According to DFT (PBEsol), Al4BN2As3 [Cm, no. 8] has a unit-cell parameter a of 6.024 Å, a b-axis lattice constant of 3.458 Å, a lattice parameter c of 15.09 Å, a volumetric mass density of 3.962 g cm⁻³, a nearest-neighbor distance averaged over all atoms of 2.016 Å and a mean nearest-neighbour distance of Al of 2.085 Å. At the r2SCAN+rVV10 level, Te substituting for S in SnS [P21/m] (1 in 16) shows a unit-cell parameter a of 4.324 Å, a b-axis lattice constant of 4.034 Å, a lattice parameter c of 6.009 Å, a mean dopant–neighbour distance over the 3 closest atoms of 2.980 Å and a change in average atomic volume of 2.634 %. According to hybrid DFT (HSE06), cadmium oxide [Pm-3n, no. 223] has a unit-cell parameter a of 6.245 Å, a volumetric mass density of 5.254 g cm⁻³, a nearest-neighbor distance averaged over all atoms of 2.208 Å and a shortest interatomic contact of 2.208 Å. Measurements on CdO (rock-salt, Fm-3m) find a density of 8.15 g/cm³. At the DFT (r2SCAN) level, the Ag_Au defect in NiAu2 [I4/mmm, no. 139] (sublattice concentration 1/18) shows a unit-cell parameter a of 2.876 Å, a lattice parameter c of 10.98 Å, a mean dopant–neighbour distance over the 12 closest atoms of 2.812 Å and a change in average atomic volume of -0.088 %. According to DFT (r2SCAN), the Li_Al defect (site 4 of 4) in Mo3Al8 [C2/m, no. 12] (sublattice concentration 1/24) has a unit-cell parameter a of 9.158 Å, a b-axis lattice constant of 3.653 Å, a lattice parameter c of 9.956 Å, a mean dopant–neighbour distance over the 12 closest atoms of 2.743 Å and a change in average atomic volume of -0.541 %. At the DFT (PBEsol) level, ordered Sn0.0625Ge0.125Si0.8125 [Cm, no. 8] shows a unit-cell parameter a of 12.85 Å, a b-axis lattice constant of 7.782 Å and a lattice parameter c of 9.311 Å. According to DFT (r2SCAN), Nb3WV2C6 [Pm, no. 6] has a unit-cell parameter a of 5.362 Å, a b-axis lattice constant of 3.086 Å and a lattice parameter c of 7.510 Å. According to hybrid DFT (HSE06), Mn substituting for Zn (6-fold site) in Zn2Mo3O8 [P63mc] (1 in 4) (remark: doubtful: this method may have relaxed the cell to another structure than the given one) has a unit-cell parameter a of 5.721 Å, a lattice parameter c of 10.58 Å, a mean dopant–neighbour distance over the 6 closest atoms of 2.214 Å and a change in average atomic volume of 0.937 %. At the DFT (r2SCAN) level, the Sn_Sc defect in ScIn3S6 [P2_1/m, no. 11] (sublattice concentration 1/4) shows a unit-cell parameter a of 10.68 Å, a b-axis lattice constant of 3.814 Å, a lattice parameter c of 11.31 Å and a change in average atomic volume of 1.711 %. According to DFT (PBEsol), UPb2 [Cmmm, no. 65] has a unit-cell parameter a of 4.475 Å, a b-axis lattice constant of 14.76 Å, a lattice parameter c of 4.783 Å, a volumetric mass density of 13.72 g cm⁻³, a nearest-neighbor distance averaged over all atoms of 3.234 Å and a shortest interatomic contact of 3.181 Å. At the DFT (r2SCAN) level, La2RhPtP2 [P-6m2, no. 187] shows a unit-cell parameter a of 4.173 Å, a lattice parameter c of 8.327 Å, a volumetric mass density of 8.435 g cm⁻³, a nearest-neighbor distance averaged over all atoms of 2.656 Å and a shortest interatomic contact of 2.409 Å. According to DFT (r2SCAN), the B_P defect in wurtzite-derived Mg2PN3 (sublattice concentration 1/6) has a unit-cell parameter a of 9.643 Å, a b-axis lattice constant of 5.658 Å, a lattice parameter c of 4.668 Å, a mean dopant–neighbour distance over the 4 closest atoms of 1.570 Å and a change in average atomic volume of -0.980 %. According to DFT (r2SCAN), the Pt_Cu defect in AgCu2Ga2 [P4/mbm, no. 127] (sublattice concentration 1/12) has a unit-cell parameter a of 7.273 Å, a lattice parameter c of 2.743 Å, a mean dopant–neighbour distance over the 12 closest atoms of 2.781 Å and a change in average atomic volume of 0.721 %. According to DFT (r2SCAN), the C_P defect (next to 1 Ga and 3 In) in InGa2P3 [Pmn2_1, no. 31] (sublattice concentration 1/12) has a unit-cell parameter a of 3.908 Å, a b-axis lattice constant of 11.78 Å, a lattice parameter c of 5.517 Å, a mean dopant–neighbour distance over the 4 closest atoms of 2.145 Å and a change in average atomic volume of -3.662 %. At the r2SCAN+D3(BJ) level, the P_Se defect (site 1 of 7) in W3ReSe7Te [Pm, no. 6] (doped with 7.14% phosphorus) shows a unit-cell parameter a of 5.732 Å, a b-axis lattice constant of 3.338 Å, a lattice parameter c of 13.17 Å, a mean dopant–neighbour distance over the 3 closest atoms of 2.421 Å and a change in average atomic volume of -0.542 %. At the DFT (r2SCAN) level, the Si_Mn defect in G-phase MnAl12 (sublattice concentration 1/4) shows a unit-cell parameter a of 7.447 Å, a mean dopant–neighbour distance over the 12 closest atoms of 2.749 Å and a change in average atomic volume of 1.316 %. At the DFT (r2SCAN) level, Br substituting for S (next to 2 Ac and 1 Y) in Cs2AcYS4 [P2/m] (1 in 16) shows a unit-cell parameter a of 7.450 Å, a b-axis lattice constant of 4.270 Å, a lattice parameter c of 8.486 Å, a mean dopant–neighbour distance over the 3 closest atoms of 3.170 Å and a change in average atomic volume of 0.306 %. According to r2SCAN+D3(BJ), S substituting for I in AuI [Cmcm] (1 in 16) has a unit-cell parameter a of 6.777 Å, a b-axis lattice constant of 6.977 Å, a lattice parameter c of 5.601 Å, a mean dopant–neighbour distance over the 2 closest atoms of 2.296 Å and a change in average atomic volume of -2.435 %. According to DFT (r2SCAN), the Sb_Si defect (site 3 of 10) in Si5C [Cm, no. 8] (sublattice concentration 1/30) has a unit-cell parameter a of 11.87 Å, a b-axis lattice constant of 3.614 Å, a lattice parameter c of 10.22 Å, a mean dopant–neighbour distance over the 2 closest atoms of 2.242 Å and a change in average atomic volume of 1.878 %. According to DFT (r2SCAN), SrO6Br2 [Cc, no. 9] has a unit-cell parameter a of 7.600 Å, a b-axis lattice constant of 11.74 Å and a lattice parameter c of 7.436 Å. According to DFT (r2SCAN), CsY2TlSe4 [P-6m2, no. 187] has a unit-cell parameter a of 4.203 Å, a lattice parameter c of 16.12 Å, a volumetric mass density of 5.597 g cm⁻³, a nearest-neighbor distance averaged over all atoms of 3.031 Å and a shortest interatomic contact of 2.888 Å. According to DFT (r2SCAN), the As_Se defect (site 3 of 3) in a sheet of Pt3TeS2Se3 (sublattice concentration 1/9) has a unit-cell parameter a of 3.703 Å, a b-axis lattice constant of 19.27 Å, a thickness d from the bottommost to the topmost atom of 2.841 Å, a mean dopant–neighbour distance over the 3 closest atoms of 2.460 Å and a per-atom area change ΔA/A0 of 0.825 %. According to DFT (PBEsol), LaCo [P6_3/mmc, no. 194] has a unit-cell parameter a of 4.667 Å and a lattice parameter c of 4.569 Å. According to DFT (r2SCAN), V3WAl2C2 [P3m1] has a unit-cell parameter a of 2.921 Å, a lattice parameter c of 13.21 Å, a volumetric mass density of 7.057 g cm⁻³, a nearest-neighbor distance averaged over all atoms of 2.202 Å and a shortest interatomic contact of 2.005 Å.